rVV10 predicts that C8H8BrNO2 (P21) has an average electron effective mass of 4.16 m_e.